{"formula": "AlIn5N3P3", "sg": "P3m1", "case": "neutral interstitial fluorine atom (F_i), 36-atom cell, chemical potentials of the pure elements", "xc": "SevenNet-0 (machine-learned potential)", "E_f [eV]": -2.43}
{"formula": "Si3C", "sg": "Cmcm", "xc": "r2SCAN+rVV10", "electronic DOS in a window of about ±0.2 eV centered on the Fermi energy [states/eV per atom]": 0.080}
{"formula": "Mn2Fe2PdNi3", "sg": "P4/mmm", "case": "(110) surface, 7.5 Å film", "xc": "r2SCAN", "work function Φ [eV]": 4.50}
{"formula": "Ta4W3Ir", "sg": "Pmmm", "xc": "PBEsol", "electronic DOS in a window of about ±0.4 eV centered on the Fermi energy [states/eV per atom]": 0.519}
{"formula": "RuRh8", "sg": "I4/mmm", "xc": "PET-OMat-S (machine-learned potential)", "remark": "without LO-TO splitting", "highest phonon wavenumber at q = 0 (without LO–TO splitting) [cm⁻¹]": 225}
{"formula": "AlSr", "sg": "Cmcm", "case": "neutral vacant aluminum site (Va_Al) (4-fold site), simulation box of 32 atoms", "xc": "r2SCAN", "electronic DOS in a window of about ±0.4 eV centered on the Fermi energy [states/eV per atom]": 0.661}
{"formula": "Pt3TeSSe4", "sg": "P3m1", "case": "chlorine-for-selenium substitution (Cl_Se) (site 4 of 4), 1 out of 16", "xc": "r2SCAN+D3(BJ)", "energy of substitution [eV]": 0.42}
{"formula": "Ru2Nb2CN", "sg": "Imma", "xc": "PET-OMat-S (machine-learned potential)", "S-wave velocity of the polycrystalline material [km s⁻¹]": 3.760, "Debye characteristic temperature from elastic data [K]": 540.4}
{"formula": "Ni4Rh", "sg": "I4/m", "case": "(110) facet, 7.9 Å thin film", "xc": "LDA", "work function Φ [eV]": 4.28}
{"formula": "AgIn4", "sg": "I4/m", "case": "(001) surface, 9.8 Å film", "xc": "LDA (VWN)", "remark": "doubtful: the cells may differ in a second way, such as a distortion that only some of them made, so their differences needn't come from the stated change", "electronic DOS in a window of about ±0.2 eV centered on the Fermi energy [states/eV per atom]": 0.401}
{"formula": "Ge10Si5C", "sg": "Pm", "case": "neutral vacant germanium site (Va_Ge) (site 6 of 10), 64-atom cell, chemical potentials of the pure elements", "xc": "PBEsol", "E_f [eV]": 1.72}
{"formula": "ordered InP0.25As0.25Sb0.5", "sg": "P3m1", "case": "(11-20) facet, 8.8 Å thin film", "xc": "PBEsol", "EA [eV]": 3.89}